With DFT (r2SCAN), we obtain for gallium antimonide (GaSb) (F-43m) (compression ∥ [100], all other σij = 0) a transverse strain along [010] at 12% compressive strain of 4.4 %, a transverse strain along [010] at 14% compressive strain of 5.4 %, a transverse strain along [010] at 16% compressive strain of 6.3 %, a transverse strain along [010] at 18% compressive strain of 7.3 % and a transverse strain along [010] at 20% compressive strain of 8.3 %.
With DFT (r2SCAN), we obtain for an ordered alloy with Ag substituting for 1 of 16 W atoms in tungsten (W) (Im-3m) (W15Ag (Pm-3m), neutral cell, [100] uniaxial tension with lateral and shear stresses relaxed) a transverse strain ε⊥ orthogonal to [010] and the load under an applied tensile strain of 1% of -0.3 %, a transverse strain ε⊥ orthogonal to [010] and the load under an applied tensile strain of 2.5% of -0.7 %, a transverse strain ε⊥ orthogonal to [010] and the load under an applied tensile strain of 5% of -1.5 %, a transverse strain ε⊥ orthogonal to [010] and the load under an applied tensile strain of 7.5% of -2.2 %, a transverse strain ε⊥ orthogonal to [010] and the load under an applied tensile strain of 10% of -3.1 % and a transverse strain ε⊥ orthogonal to [010] and the load under an applied tensile strain of 12.5% of -4.0 %.
With DFT (r2SCAN), we obtain for NbN (Fm-3m) (in compression along [100], other stresses relaxed) (remark: in r2SCAN the structure is unstable, or nearly so, even before it's strained) a transverse strain along [010] at 12% compressive strain of 3.1 %, a transverse strain along [010] at 14% compressive strain of 4.0 %, a transverse strain along [010] at 16% compressive strain of 4.9 %, a transverse strain along [010] at 18% compressive strain of 6.4 %, a transverse strain along [010] at 20% compressive strain of 8.1 % and a transverse strain along [010] at 22% compressive strain of 9.9 %.
With DFT (r2SCAN), we obtain for tantalum trialuminide (TaAl3) (I4/mmm) (D022 lattice held at a constant hydrostatic pressure of 8 GPa and strained in tension along [001], other stresses relaxed, stress and strain counted from the state at pressure) (remark: past the first instability in r2SCAN) a transverse strain ε⊥ orthogonal to [100] and the load under an applied tensile strain of 17.5% of -1.8 %, a transverse strain ε⊥ orthogonal to [100] and the load under an applied tensile strain of 20% of -2.0 %, a transverse strain ε⊥ orthogonal to [100] and the load under an applied tensile strain of 22.5% of -2.2 %, a transverse strain ε⊥ orthogonal to [100] and the load under an applied tensile strain of 25% of -2.3 %, a transverse strain ε⊥ orthogonal to [100] and the load under an applied tensile strain of 27.5% of -2.5 % and a transverse strain ε⊥ orthogonal to [100] and the load under an applied tensile strain of 30% of -2.6 %.